Simulation summary

| Compound | Symmetry | Case | Theory | Result |
|---|---|---|---|---|
| IrRhCo2 | Cm | +2% uniaxial strain along [010] | PBEsol | DOS near EF (about ±0.2 eV) 1.441 states/eV per atom; mean Fermi velocity ⟨vF⟩ 3.040 10⁵ m/s; spin polarisation of the electronic states near the Fermi level -7.30 %; maximum site-projected spin moment 1.260 μ_B; elastic strain energy 5.644 meV per atom; uniaxial stress (tension positive) 7.328 GPa |
| Fe3InO6 | R3 | - | PBE | atomic volume 11 Å³ per atom |
| Sr₂H₃I | P-3m1, no. 164 | - | GW (G0W0 from PBE) | calculated min. direct gap 4.158 eV |
| IrCo2Al | Immm | -1.5% uniaxial strain along [100], other dimensions held | PBEsol | mean Fermi velocity ⟨vF⟩ 2.315 10⁵ m/s; spin polarisation of the electronic states near the Fermi level -49.57 %; maximum site-projected spin moment 1.506 μ_B; elastic strain energy 2.936 meV per atom; uniaxial stress (tension positive) -5.355 GPa |